First-principles data

1. In₂Ag₃Au₈ in Cmmm: AM05 (remark: doubtful: it includes the strain energy of another functional's geometry) formation energy 0.06 eV per atom
2. Cu₃Au₂Pt₂ in P1̄, (001) facet, slab thickness = 12.3 Å: vdW-DF3-opt1 work function 5.41 eV
3. ZnCo₂Ge in P4/mmm, (110) facet, slab thickness = 10.0 Å: MACE-MPA-0 (machine-learned potential) surface energy 1.27 J/m²
4. L12 PtFe₃, vanadium at the Fe position, 1 of 24 replaced: mBEEF (remark: doubtful: it includes the strain energy of another functional's geometry) substitution energy -0.84 eV